CuPbSeTe (space group Pmn21, no. 31); rSCAN; calculated band gap Eg 0.0 eV
ordered CdI1.5Cl1.5 (space group C2, no. 5), (001) plane strained biaxially by +1%; HSE; calculated band gap Eg 3.4 eV